{"compound": "gas-phase electron-impact dissociative ionization CCl₂I + e⁻ → I⁺ + CCl₂ + 2e⁻", "method": "PBE0-D3(BJ)//ωB97X-D3(BJ)", "remark": "not checked against measurements", "thermochemical onset at 0 K [eV]": 12.24}
{"compound": "amorphous TiO2 with 4.1 OH per nm²", "system": "TiCl4 adsorbed, 1.46 nm² cell", "method": "r2SCAN+rVV10", "remark": "one patch of a glass that a learned potential made; the adsorbed molecule has a nearly broken bond", "change in the cell's dipole moment on adsorption (positive if its positive end points outward) [e Å]": -0.52, "adsorption-energy ZPE correction [eV]": 0.06, "ΔS_ads (harmonic, 250 °C, 1 bar) [J/(mol K)]": -184}
{"compound": "gaseous CBr3⁻", "system": "singlet, anion of: tribromomethyl radical", "method": "ωB97X-D3(BJ)", "zero-point vibrational energy [eV]": 0.124}
{"compound": "Si₂N₂O", "space_group": "Cmc2₁", "system": "carbon dopant on a nitrogen site neighboring the oxygen vacancy (CN–VO), charge +2, spin 1/2, about C1 symmetry, nucleus: Si with 1 O at 1.62 Å, 2 N at 1.72 Å and 1 C at 1.81 Å, 1.81 Å from the atom with the most spin", "method": "DD-PBE0 on HSE06 geometries", "spin density integrated over the atom's Voronoi cell [electrons]": 0.014}
{"compound": "clean (0001) facet of Ru", "system": "(benzene)(1,3-cyclohexadiene)ruthenium adsorbed, lateral cell area: 1.01 nm²", "method": "optB88-vdW//r2SCAN+rVV10", "remark": "not checked against measurements; crowded by its periodic images; the adsorbed molecule has a nearly broken bond", "adsorption energy of the intact molecule, negative when bound [eV]": -3.23}
{"compound": "alpha-Al2O3", "space_group": "R-3c", "system": "interstitial H next to interstitial H, charge +1, spin 1/2, about C1 symmetry, nucleus: O with 1 H at 1.06 Å and 4 Al at 1.91 to 2.15 Å, 2.14 Å from the atom with the most spin", "method": "HSE06 hybrid DFT", "remark": "this charge is never the stable one", "¹⁷O isotropic hyperfine coupling constant [MHz]": -49.8, "oxygen-17 anisotropic hyperfine constant b, defined by A∥ = a + 2b [MHz]": -19.1, "eQV_zz/h at the ¹⁷O nucleus [MHz]": -4.64, "η_Q": 0.48, "spin density integrated over the atom's Voronoi cell [electrons]": 0.104, "atomic s spin population ρ_s (PAW sphere) [electrons]": 0.006}
{"compound": "α-cristobalite SiO₂(101) slab with single (Q3) silanols at a coverage of 4.9 nm⁻²", "system": "N atom (in BClH2N; bonded to 2 H and B; accepting an H bond from O, donating an H bond to O) of the adsorbed product of the step O-BCl2* + NH3 → O-BCl(NH2)* + HCl (earlier: BCl3 binds at O-H and loses Cl as HCl), at a coverage of 0.61/nm²", "method": "r2SCAN ΔSCF on r2SCAN+rVV10 geometries", "remark": "its lab check passed, but had no case like this; the product may have lower forms", "N 1s core ionization energy (relative to the vacuum level of the surface with no adsorbate, calibrated using one experimental peak) [eV]": 405.09}
{"compound": "N/Cu(100) (single adatom)", "method": "GGA-PBEsol", "remark": "not checked against measurements", "energy of adsorption from the free atom (negative for stable adsorption) [eV]": -5.257}
{"compound": "formation of the WCl₄(OH₂)⁺/O⁻ ion pair in electron collisions with free WOCl₄(OH₂) molecules", "method": "PBE0-D3(BJ)//ωB97X-D3(BJ)", "remark": "not checked against measurements", "thermochemical onset at 0 K [eV]": 12.11}
{"compound": "the gas-phase dissociation Cu(allyl) → Cu + allyl", "method": "PBE0-D3(BJ)//ωB97X-D3(BJ)", "remark": "not checked against measurements", "bond cleavage energy at 0 K [eV]": 1.67}
{"compound": "isolated neutral S–Os diatomic system", "system": "different orbitals for different spins, lowest state found", "method": "scalar-relativistic r2SCAN", "expectation value of S² at a separation of 0.3 Å": 2.01, "expectation value of S² at a separation of 0.35 Å": 2.01, "expectation value of S² at a separation of 0.4 Å": 2.01, "expectation value of S² at a separation of 0.45 Å": 2.01, "expectation value of S² at a separation of 0.5 Å": 2.01, "expectation value of S² at a separation of 0.6 Å": 2.01}
{"compound": "non-crystalline InGaZnO₄", "system": "O atom (bonded to 1 In and 2 Zn; 3.62 Å from the defect) at interstitial H (charge +1; as a hydroxyl; nearest metals Zn at 2.5 Å, Ga at 2.5 Å, In at 2.6 Å, Zn at 2.6 Å and In at 2.9 Å)", "method": "r2SCAN meta-GGA", "remark": "not checked against measurements; a learned potential made the glass; includes a lasting rearrangement of the glass; without the cell's charged background, about 0.2 eV higher per unit of positive charge; with the core hole its sign may differ", "initial-state oxygen 1s core-electron binding energy minus its mean value in the film without defects [eV]": -0.42, "initial-state O 1s core-level shift (CLS) from the same atom's binding energy in the pristine structure [eV]": -0.11}
{"compound": "La-doped monoclinic Hf₀.₅Zr₀.₅O₂ (P21/c) with La on 6.25% of cation sites and charge-compensating vacancies on 1.56% of O sites", "system": "no applied stress, one SQS realization with cell contents Hf₁₅Zr₁₅La₂O₆₃", "method": "HSE06 on r2SCAN+rVV10 geometries", "remark": "not checked against measurements", "total energy relative to the ferroelectric orthorhombic phase (Pca21) [meV per formula unit]": -34.9}
{"compound": "hydroxylated wurtzite ZnO(0001), with 5.6 bridging OH per nm²", "system": "surface O atom (bonded to H and 2 Zn; accepting an H bond from O, donating an H bond to O; 0.3 Å above the adsorbate-free surface's top heavy atom) beside reacted acetic acid (split into C2H3O2 (on Zn) and H (on O)), coverage 0.92 per nm²", "method": "r2SCAN ΔSCF on r2SCAN+rVV10 geometries", "remark": "the slab has an unscreened polarization field; other products may be lower", "final-state component of the O 1s CLS (referenced to the substrate line) [eV]": 1.03}
{"compound": "amorphous 1:2:1 indium-gallium-zinc oxide", "system": "O atom (of a hydroxyl; neighbours Ga at 1.90 Å (which has 4 O), Ga at 1.97 Å (5 O); H at 0.971 Å; 0.97 Å from the defect) at interstitial H (charge +1; as a hydroxyl; nearest metals Ga at 2.4 Å, Ga at 2.4 Å, Zn at 2.4 Å, Ga at 2.7 Å and Zn at 2.8 Å)", "method": "r2SCAN meta-GGA", "remark": "such values missed their lab check; a learned potential made the glass; the sign means little, as η is near 1", "nuclear quadrupole coupling constant C_Q of ¹⁷O [MHz]": -6.40, "asymmetry parameter η of the electric field gradient tensor": 0.92}
{"compound": "the reaction SiBr2I2* → SiBrI2* + Br* on Si-terminated C49-TiSi2(021) (axes a < c < b)", "method": "harmonic transition-state theory on optB88-vdW//rev-vdW-DF2", "remark": "the same calculation in rev-vdW-DF2 missed its lab check on barriers; the surface itself rearranges; an adsorbate has partly split; the path may rise further; only an estimate, as no saddle converged", "log₁₀(k_−1/s⁻¹), reverse step, per site with θ = 1 for each reacting adsorbate, T = 300 °C": -0.2}